Computed values

r²SCAN gives a Ga atom (bonded to 5 O; 3.57 Å from the defect) at interstitial H (charge -1; as H on metal; nearest metals Ga at 1.5 Å, Ga at 2.3 Å, Ga at 3.0 Å, Ga at 3.4 Å and Ga at 3.5 Å) in a-Ga$_2$O$_3$ (remark: such values missed their lab check; a learned potential made the glass; usually not the lowest form at this charge; includes a lasting rearrangement of the glass) a C_Q(⁷¹Ga) of -11.2 MHz and an asymmetry parameter of the nuclear quadrupole interaction of 0.71.

r²SCAN gives a Ga atom (bonded to 4 O at 1.79 to 1.97 Å) in a-InGaZnO$_4$ (cooling rate 270 K/ps) (undefected host, quenched structure no. 7) (remark: such values missed their lab check; a learned potential made the glass; the sign means little, as η is near 1) a C_Q(⁷¹Ga) of -29.4 MHz and an asymmetry parameter of the nuclear quadrupole interaction of 0.90.

r²SCAN gives a Ga atom (bonded to 4 O; 3.46 Å from the defect) at an O vacancy (charge +2; the missing O was bonded to 2 In and 2 Zn; nearest metals In at 2.0 Å, Zn at 2.4 Å, In at 2.5 Å, Zn at 3.2 Å and Zn at 3.3 Å) in amorphous indium gallium zinc oxide with an atomic ratio of In:Ga:Zn = 1:1:2 (remark: such values missed their lab check; a learned potential made the glass; includes a lasting rearrangement of the glass) a C_Q(⁷¹Ga) of 30.1 MHz and an asymmetry parameter of the nuclear quadrupole interaction of 0.55.

r²SCAN predicts that a Ga atom (bonded to 4 O at 1.82 to 1.87 Å) in amorphous indium gallium zinc oxide with an atomic ratio of In:Ga:Zn = 1:3:2 (undefected host, quenched structure no. 5) (remark: such values missed their lab check; a learned potential made the glass) has a C_Q(⁷¹Ga) of 14.6 MHz and an asymmetry parameter of the nuclear quadrupole interaction of 0.87.